crystal, case, method, remark, "migration energy for long-range transport measured from the global-minimum site, charge state +1 [eV]"
interstitial H in a-InGaZnO4 at a reduced density of 5.53 g/cm³, mean of the samples, r2SCAN meta-GGA, "a learned potential made the glass; the activation energy is too high, to judge by measurements", 1.36